With r2SCAN+rVV10, we obtain for TlCa4O5 (I4/m) a shear modulus of 68 GPa and a Young's modulus of 170 GPa.
With Boltzmann equation in the hybrid HSE06, we obtain for Au3SnAs7 (P21/m) a share of the lattice thermal conductivity that is tunnelling between modes at 300 K by the Boltzmann equation in HSE06 of 7.26 % and a mean width of the phonons, as a share of their frequency, in HSE06 at 300 K of 2.4 %.
Calculations on Sr₂FeAlO₆ (P4/mmm) with HSE yield a calculated band gap of 0.0 eV.
Calculations on wurtzite-derived Mg₂PN₃ with r2SCAN+rVV10 yield a lattice thermal conductivity along a at 300 K by the Boltzmann equation in r2SCAN of 22.89 W/(m K), a lattice thermal conductivity along b at 300 K by the Boltzmann equation in r2SCAN of 29.30 W/(m K), a lattice thermal conductivity along c at 300 K by the Boltzmann equation in r2SCAN of 32.26 W/(m K), a free path beyond which half of the heat is carried at 300 K by the Boltzmann equation in r2SCAN of 111.3 nm, a mean lattice thermal conductivity with one isotope of each element at 300 K by the Boltzmann equation in r2SCAN of 28.86 W/(m K) and a share of the heat-carrying phonons' scattering that is by four-phonon collisions at 300 K by the Boltzmann equation in r2SCAN of 5.9 %.